First-principles data

Q: What does PBEsol ΔSCF on r²SCAN+rVV10 geometries give for a Cl atom (bonded to Al, and to Ga of the surface) of intact adsorbed AlCl3 on InGaZnO₄ (amorphous, 6.9 surface OH per nm²) (at a coverage of 0.86/nm²) (remark: not checked against measurements; one small patch, and a learned potential made the glass; the surface is metastable, as it has a lower form; a bond of the surface opens)?
A: The ΔBE(Cl 2p3/2) vs. Cl bonded to Al in AlCl₃(g) is -2.46 eV.

Task: estimate the RPBE ΔSCF on r²SCAN+rVV10 geometries result for a Cl atom (bonded to 3 Ru of the surface) of the adsorbed product of the step MoOCl4 → MoOCl3* + Cl* on adsorbate-free Ru (0001) facet (at a coverage of 0.99/nm²) (remark: not checked against measurements; the product may have lower forms).
Answer: ΔBE(Cl 2p3/2) vs. Cl bonded to Mo in MoOCl₄(g) (adsorbate-free surface work function Φ added) -1.94 eV